Simulation summary

When Lu2UO6 (P2/c) (temperature: 300) is calculated with DFT-r2SCAN, the lattice thermal conductivity along c at 300 K by the Boltzmann equation in r2SCAN is 3.68 W/(m K).
When V3MoO6 (R3, #146) (element: Mo) is calculated with PBEsol+U+V (U and V by linear response), the largest moment of an atom by PBEsol+U+V is 1.65 μB.
When a TbPt2Cu3(11-21) slab (P6/mmm, #191) is calculated with DFT-r2SCAN, the surface energy is 1.6 J/m².
We ran DFT-HSE06 on anti-K2NiF4-type Ca4As2O and found that its theoretical band gap is 1.9 eV.